{"compound": "BaYSi4", "space_group": "Pbam, no. 55", "method": "r2SCAN", "absorption cross section per unit volume of a small sphere in water from 400 to 700 nm [μm²/μm³]": 21, "absorption cross section per unit volume of a small sphere in water from 700 to 1350 nm [μm²/μm³]": 5.9}
{"compound": "Sc3AuGa5", "space_group": "P-62m, no. 189", "method": "r2SCAN", "absorption cross section per unit volume of a small sphere in water from 400 to 700 nm [μm²/μm³]": 9.8, "absorption cross section per unit volume of a small sphere in water from 700 to 1350 nm [μm²/μm³]": 3.6}
{"compound": "Mn2IrSi", "space_group": "F-43m, no. 216", "method": "r2SCAN", "absorption cross section per unit volume of a small sphere in water from 400 to 700 nm [μm²/μm³]": 12, "absorption cross section per unit volume of a small sphere in water from 700 to 1350 nm [μm²/μm³]": 5.3}
{"compound": "Ca2Ni3", "space_group": "Immm, no. 71", "method": "r2SCAN", "absorption cross section per unit volume of a small sphere in water from 400 to 700 nm [μm²/μm³]": 19, "absorption cross section per unit volume of a small sphere in water from 700 to 1350 nm [μm²/μm³]": 5.6}
{"compound": "V6MnGe", "space_group": "Pm-3, no. 200", "method": "r2SCAN", "absorption cross section per unit volume of a small sphere in water from 400 to 700 nm [μm²/μm³]": 11, "absorption cross section per unit volume of a small sphere in water from 700 to 1350 nm [μm²/μm³]": 2.8}
{"compound": "Mg4Rh", "space_group": "Pbam", "method": "r2SCAN", "absorption cross section per unit volume of a small sphere in water from 400 to 700 nm [μm²/μm³]": 20, "absorption cross section per unit volume of a small sphere in water from 700 to 1350 nm [μm²/μm³]": 5.0}
{"compound": "Zr2PdSb", "space_group": "P21/m, no. 11", "method": "r2SCAN", "absorption cross section per unit volume of a small sphere in water from 400 to 700 nm [μm²/μm³]": 14, "absorption cross section per unit volume of a small sphere in water from 700 to 1350 nm [μm²/μm³]": 7.2}
{"compound": "ZrCoRhAl", "space_group": "F-43m, no. 216", "method": "r2SCAN", "absorption cross section per unit volume of a small sphere in water from 400 to 700 nm [μm²/μm³]": 10, "absorption cross section per unit volume of a small sphere in water from 700 to 1350 nm [μm²/μm³]": 5.7}
{"compound": "InGa2Sn2", "space_group": "P4/mbm, no. 127", "method": "r2SCAN", "absorption cross section per unit volume of a small sphere in water from 400 to 700 nm [μm²/μm³]": 4.2, "absorption cross section per unit volume of a small sphere in water from 700 to 1350 nm [μm²/μm³]": 1.3}
{"compound": "NbFe4Si2", "space_group": "P42/mnm", "method": "r2SCAN", "absorption cross section per unit volume of a small sphere in water from 400 to 700 nm [μm²/μm³]": 13, "absorption cross section per unit volume of a small sphere in water from 700 to 1350 nm [μm²/μm³]": 4.6}
{"compound": "YbHgF4", "space_group": "P4/mmm, no. 123", "method": "r2SCAN", "absorption cross section per unit volume of a small sphere in water from 400 to 700 nm [μm²/μm³]": 2.2, "absorption cross section per unit volume of a small sphere in water from 700 to 1350 nm [μm²/μm³]": 15}
{"compound": "Ni2TiGe", "space_group": "P63/mmc, no. 194", "method": "r2SCAN", "absorption cross section per unit volume of a small sphere in water from 400 to 700 nm [μm²/μm³]": 8.5, "absorption cross section per unit volume of a small sphere in water from 700 to 1350 nm [μm²/μm³]": 4.3}
{"compound": "HfNbCu2Si4", "space_group": "P4mm, no. 99", "method": "r2SCAN", "absorption cross section per unit volume of a small sphere in water from 400 to 700 nm [μm²/μm³]": 11, "absorption cross section per unit volume of a small sphere in water from 700 to 1350 nm [μm²/μm³]": 3.4}
{"compound": "Sc2Zr2Ag", "space_group": "I4/mmm", "method": "r2SCAN", "absorption cross section per unit volume of a small sphere in water from 400 to 700 nm [μm²/μm³]": 20, "absorption cross section per unit volume of a small sphere in water from 700 to 1350 nm [μm²/μm³]": 4.9}
{"compound": "PrNiSb2", "space_group": "P4/nmm, no. 129", "method": "r2SCAN", "absorption cross section per unit volume of a small sphere in water from 400 to 700 nm [μm²/μm³]": 18, "absorption cross section per unit volume of a small sphere in water from 700 to 1350 nm [μm²/μm³]": 6.1}
{"compound": "Sr2Al3Ge", "space_group": "R-3m, no. 166", "method": "r2SCAN", "absorption cross section per unit volume of a small sphere in water from 400 to 700 nm [μm²/μm³]": 17, "absorption cross section per unit volume of a small sphere in water from 700 to 1350 nm [μm²/μm³]": 3.8}